{"compound": "step in which adsorbed CH3CH2C(O)CCCHCHCH and adsorbed O react to give adsorbed CH3CH2C(O)CCCHCHC and adsorbed OH on Mo(321)", "method": "optB88-vdW//rev-vdW-DF2", "remark": "not checked against measurements", "ΔE_rxn (species adsorbed separately) [eV]": 0.22}
{"compound": "Langmuir–Hinshelwood step cyclo[C(C(C)(CH2))CHCHC(CH2)CHCH](a) + O(a) → cyclo[C(C(C)(CH))CHCHC(CH2)CHCH](a) + OH(a) over Ru(0001)", "method": "RPBE//rev-vdW-DF2", "remark": "not checked against measurements", "ΔE_rxn (species adsorbed separately) [eV]": 0.97}
{"compound": "amorphous SiO2 with 4.1 OH per nm²", "system": "reaction OH* + FC6H4NH2 → C6H5FN* + H2O, 1.45 nm² cell", "method": "rev-vdW-DF2//r2SCAN+rVV10", "remark": "not checked against measurements; one patch of a glass that a learned potential made; the slab has a lower form", "reaction energy to the adsorbed products, relative to the separated reactants [eV]": -0.36, "net reaction energy with reactants and products at infinite separation [eV]": 0.12, "desorption energy E_des of the gas-phase product [eV]": 0.47}
{"compound": "Rh(acac)2* + O* → Rh(CH3C(O)CHC(CH2)O)(acac)* + OH* on Rh(111)", "system": "acac: acetylacetonate", "method": "rev-vdW-DF2", "remark": "this method puts whole depositions too far uphill", "ΔE_rxn (species adsorbed separately) [eV]": -0.13}
{"compound": "amorphous Si3N4 with 4.3 NH2 and 4.3 NH per nm²", "system": "reaction phenol → OPh* + H* (by O-H scission, opening one of the surface's Si-N bonds), 1.16 nm² cell", "method": "rev-vdW-DF2//r2SCAN+rVV10", "remark": "not checked against measurements; its edge-sharing tetrahedra may be unusually reactive; one patch of a glass that a learned potential made; the slab has a lower form", "reaction energy to the adsorbed products, relative to the separated reactants [eV]": -1.31}
{"compound": "reaction Ir(CH2CHCHCH2)(Cp)* → Ir(CH2CHCCH2)(Cp)* + H* on Ir(211)", "method": "rev-vdW-DF2", "remark": "this method puts whole depositions too far uphill", "ΔE_rxn (species adsorbed separately) [eV]": -1.29}
{"compound": "clean W(110) surface", "system": "reaction SiMe3Cl → C3H8ClSi* + H* (by C-H scission; SiMe3Cl = chlorotrimethylsilane), 1.13 nm² cell", "method": "r2SCAN+rVV10", "remark": "not checked against measurements", "reaction energy to the adsorbed products, relative to the separated reactants [eV]": -1.80}